Calculated properties

The (1 0 0) facet of TiSnSb (space group Fddd) (8.2-Å-thick slab) was studied in hybrid DFT (HSE06) (remark: doubtful: it includes the strain energy of another functional's geometry), where its E_surf equals 1.19 J/m^2.

Within DFT (LDA), the (0 0 1) facet of ZrPtGe (space group Pnma) (15.3-Å-thick slab) (remark: doubtful: it includes the strain energy of another functional's geometry) is found to have an E_surf of 2.57 J/m^2.

The (1 1 0) facet of Nb₂W₂Mo (space group Fmm2) (5.2-Å-thick slab) was studied in r²SCAN+SOC (remark: doubtful: it includes the strain energy of another functional's geometry), where its E_surf equals 3.16 J/m^2.

The (112̄0) facet of PbSn₂Se₂Te (space group P3m1) (6.5-Å-thick slab) was studied in MS-B86bl (remark: doubtful: it includes the strain energy of another functional's geometry), where its E_surf equals 0.29 J/m^2.